Calculated properties

[HSE06] vacancy of B beside an adatom of H in free-standing monolayer h-BN (remark: such sites, shapes and spins missed their lab check): d(H–N) to the nearest neighbour at q = -2 = 1.04 Å, Bader charge of the H atom in charge state -2 = 0.55 e
[HSE06] Si2ON2 in Cmc21, interstitial H: H–N nearest-neighbour bond length for charge +1 = 1.04 Å, H–Si nearest-neighbour bond length for charge -1 = 1.52 Å